[r2SCAN+rVV10] SnInAu (space group No. 186): formation energy = -0.14 eV per atom
[HSE06] PbSiN2 (space group No. 122): formation energy = -0.28 eV per atom
[PET-OMat-S (machine-learned potential)] Mo2Ti2CN3 (space group No. 44): formation energy = -0.87 eV per atom
[PBEsol] ZnGePAs (space group No. 9): formation energy = -0.17 eV per atom
[LDA] RbGeH3 (germylrubidium) (space group No. 11): formation energy = -0.23 eV per atom
[HSE06] Rh2MoMg (space group No. 123) (remark: doubtful: it includes the strain energy of another functional's geometry): formation energy = -0.39 eV per atom
[rSCAN] SrBaLi2P2 (space group No. 164) (remark: doubtful: it includes the strain energy of another functional's geometry): formation energy = -1.11 eV per atom
[r2SCAN+D3(BJ)] CuFr4Br3 (space group No. 65): formation energy = -1.39 eV per atom
[r2SCAN] Ga5InP6 (space group No. 157): formation energy = -0.48 eV per atom
[MS2] InAg2Ca (space group No. 123): formation energy = -0.18 eV per atom
[SCAN+rVV10] CuAgN2C2O2 (space group C2/m): formation energy = 0.33 eV per atom
[r2SCAN+SOC] HfLuN (space group No. 187): formation energy = -1.25 eV per atom
[PBEsol] GaSr2Si (space group No. 38): formation energy = -0.48 eV per atom
[optPBE-vdW] TaTi3Ge2 (space group No. 164): formation energy = -0.47 eV per atom
[PBEsol] Ga4NAs2Sb (space group No. 121): formation energy = -0.21 eV per atom
[LDA] Cu2RhTi (space group No. 139): formation energy = -0.41 eV per atom